Calculated properties

## Cu2O [P21/m]
r²SCAN results
remark: has imaginary modes; without LO-TO splitting
highest phonon wavenumber at q = 0 (without LO–TO splitting): 635 cm^-1
measured: Cu2O (Pn-3m): highest zone-centre phonon = 79 meV (Γ4- (Γ15-) mode)

## Bi7Ta3O18 [P1]
r²SCAN results
remark: without LO-TO splitting
highest phonon wavenumber at q = 0 (without LO–TO splitting): 910 cm^-1

## BiBa<sub>4</sub>PO [I4mm]
r²SCAN+rVV10 results
remark: without LO-TO splitting
highest phonon wavenumber at q = 0 (without LO–TO splitting): 280 cm^-1

## TlAlCl4 [Pnma]
r²SCAN+rVV10 results
remark: has imaginary modes; without LO-TO splitting
highest phonon wavenumber at q = 0 (without LO–TO splitting): 521 cm^-1

## La<sub>2</sub>SrSe<sub>4</sub> [Fd-3m]
r²SCAN+rVV10 results
remark: without LO-TO splitting
highest phonon wavenumber at q = 0 (without LO–TO splitting): 187 cm^-1

## WRb<sub>2</sub>Br<sub>6</sub> [C2/m]
r²SCAN+U+rVV10 results
remark: without LO-TO splitting
highest phonon wavenumber at q = 0 (without LO–TO splitting): 216 cm^-1

## Ba2Te3O8 [C2/c]
r²SCAN+rVV10 results
remark: without LO-TO splitting
highest phonon wavenumber at q = 0 (without LO–TO splitting): 775 cm^-1

## C<sub>6</sub>H<sub>6</sub>O<sub>6</sub>U [Pnnm]
r²SCAN+rVV10 results
remark: has imaginary modes; without LO-TO splitting
highest phonon wavenumber at q = 0 (without LO–TO splitting): 3258 cm^-1